When a single Cl adatom on one-layer MoTe2 is calculated with HSE06+D3(BJ)//r2SCAN+rVV10 (remark: not checked against measurements), the adsorption energy from the free atom (negative if bound) is -1.380 eV. When a freestanding 0.97-nm-diameter nanowire oriented along the [2-1-10] direction of Re (P63/mmc, hexagonal) (14 atoms/cell) is calculated with PBEsol on rescaled r2SCAN geometries, the density of states at the Fermi level is 0.865 states/(eV atom). When a freestanding (001) thin film (t = 1.18 nm) of W2N (I41/amd, tetragonal) (18 atomic planes, both surfaces ending in W 0.14 Å above the adjacent N plane as cut) is calculated with PBEsol on rescaled r2SCAN geometries (remark: not checked against measurements), the excess energy over the bulk crystal (0 K) is 0.295 eV/atom and the excess energy per nominal surface area (0 K) is 2.32 J/m². We ran HSE06 on near-interface N vacancy in HfO2/GaN(0001) (6.2-Å depth in GaN relative to interface 2, (000-1) (N-polar) GaN face adjoining HfO2, bonded to 4 Ga atoms) (remark: one site in one model) and found that its net spin moment (charge state 0) is 1 μB, its shortest distance across the vacancy, Ga-Ga (charge state 0) is 2.94 Å and its largest Hirshfeld spin of one atom, on Ga (charge state 0) is 0.16 μB. When H in an interstitial position paired with a P-on-Si substitution (H_i–P_Si) in alpha-quartz SiO2 (P3221, trigonal) (total magnetic moment 0 μB for q = +2 and 1 μB for q = +1) is calculated with r2SCAN (remark: a lower electronic state was found; it has rearranged away from the named sites; one charge is never the lowest (negative U); the pair isn't bound at some charges; the carrier changes its orbital on the way; one vibration describes it poorly; from an extrapolated curve; such barriers missed their lab check, and real ones can be far lower), the Marcus capture barrier (electron capture at charge +2) is 0.02 eV and the Marcus capture barrier (hole capture at charge +1) is 0.13 eV. When a Sr-on-In substitution (SrIn) in wurtzite InN (P63mc, hexagonal) is calculated with r2SCAN, the unpaired electrons (charge 0) is 1, the unpaired electrons (charge -1) is 0.0 and the local moment on the Sr atom (charge 0, in its PAW sphere) is 0.05 μB. We ran r2SCAN on a Zn atom (bonded to 4 O; 3.65 Å from the defect) at an O vacancy holding one H (charge -1; as H on metal; the missing O was bonded to 4 Zn; nearest metals Zn at 1.9 Å, Zn at 1.9 Å, Zn at 2.0 Å, Zn at 2.5 Å and In at 3.0 Å) in amorphous indium zinc oxide with an atomic In:Zn ratio of 1:5 (remark: such values missed their lab check; a learned potential made the glass; it may ionize in a larger cell; metals trap two of the electrons, and in HSE06 such forms are almost never as stable as charge +1) and found that its quadrupole coupling C_Q of ⁶⁷Zn is 15.6 MHz and its field-gradient asymmetry η is 0.74. We ran PBEsol on Li-Ga co-doped wurtzite ZnO with 25% Li and 25% Ga on the cation sites (stress-free, single Zn24Li12Ga12O48 special quasirandom structure, collective polarization reversal through the hexagonal-BN-like intermediate) (remark: the same calculation in r2SCAN+rVV10 missed its lab check; real films switch at far lower fields) and found that its intrinsic coercive field from the path's steepest slope (forward) is 14.6 MV/cm and its intrinsic coercive field from the path's steepest slope (backward) is 14.1 MV/cm. We ran r2SCAN on a Zn atom (bonded to 4 O; 3.51 Å from the defect) at an O vacancy (charge +2; the missing O was bonded to 1 Ga and 2 Zn; nearest metals Zn at 1.8 Å, Zn at 1.8 Å, Ga at 2.9 Å, Zn at 3.1 Å and Zn at 3.5 Å) in amorphous gallium zinc oxide with an atomic Ga:Zn ratio of 1:5 (remark: such values missed their lab check; a learned potential made the glass) and found that its quadrupole coupling C_Q of ⁶⁷Zn is -20.0 MHz and its field-gradient asymmetry η is 0.51. When Mn-segregated Ru(0001)/TaN(0001) coincidence interface, with TaN in the WC prototype and N-terminated (1 solute per 1.01 nm², 16:13 surface unit cell match, twist angle 13.9°, TaN strain 2.2% and 2.2%) is calculated with r2SCAN (remark: not checked against measurements; an idealized interface, with no sites tried inside the TaN; the fracture surfaces are metastable), the free-surface segregation energy from a substitutional site in bulk Ru (negative if bound) (solute on the Ru fracture surface) is -0.64 eV. When (111) cleavage through a layer of substitutional Ca on Ir sites in Ir (Fm-3m, cubic) (3.91 Ca atoms/nm² (1 per 4 primitive surface cells), charge-neutral supercell, cleaved between atomic layers 2.22 Å apart) is calculated with r2SCAN+rVV10 on r2SCAN geometries (remark: the same calculation in r2SCAN missed its lab check), the change in the relaxed work of separation per Ca atom (its segregation energy from the crystal to the new surface, negative if it embrittles) is -2.22 eV and the relative change in the relaxed work of separation (from the pure crystal's) is -23.5 %. When an O vacancy with added 2 H near the interface of HfO2/SiO2 on Si(001) (0.1 Å into the amorphous SiO2 from interface 1, the upper (001) face of Si against SiO2) is calculated with HSE06 (remark: one site in one model), the net spin moment (charge state 0) is 0.00 μB.